Simulation summary

potassium metazirconate (K₂ZrO₃) (Cmcm), O self-interstitial
functional: r2SCAN meta-GGA
binding energy Eb of one inserted O atom: 0.06 eV
relaxation volume of one O interstitial: 9.4 Å³
net spin moment change of the simulation cell after inserting one oxygen atom: 0.00 μB

LuCu₂ScO₄ (P3̄m1), O self-interstitial
functional: r2SCAN meta-GGA
binding energy Eb of one inserted O atom: 0.98 eV
relaxation volume of one O interstitial: -1.8 Å³
net spin moment change of the simulation cell after inserting one oxygen atom: 2 μB
magnitude of the volume change on inserting one O atom: 1.8 Å³

CsRb₃Zn₂O₄ (Cm), O self-interstitial
functional: DFT (PBE)
binding energy Eb of one inserted O atom: 0.43 eV
relaxation volume of one O interstitial: 30.4 Å³
net spin moment change of the simulation cell after inserting one oxygen atom: 0.00 μB

LuCu2InO4 (P-3m1), interstitial O
functional: r2SCAN meta-GGA
binding energy Eb of one inserted O atom: 1.03 eV
relaxation volume of one O interstitial: -0.5 Å³
net spin moment change of the simulation cell after inserting one oxygen atom: 2 μB
magnitude of the volume change on inserting one O atom: 0.5 Å³

Cs₃GdO₃ (P1̄), O self-interstitial
functional: r2SCAN meta-GGA
binding energy Eb of one inserted O atom: 0.82 eV
relaxation volume of one O interstitial: 7.6 Å³
net spin moment change of the simulation cell after inserting one oxygen atom: 0.00 μB

La₂YGaO₆ (Cmc2₁), O self-interstitial
functional: r2SCAN meta-GGA
binding energy Eb of one inserted O atom: -0.78 eV
relaxation volume of one O interstitial: 7.7 Å³
net spin moment change of the simulation cell after inserting one oxygen atom: 0.00 μB

Rb₆K₂Nb₂O₉ (P1̄), O self-interstitial
functional: DFT-LDA
binding energy Eb of one inserted O atom: 1.27 eV
relaxation volume of one O interstitial: 19.2 Å³
net spin moment change of the simulation cell after inserting one oxygen atom: 0.00 μB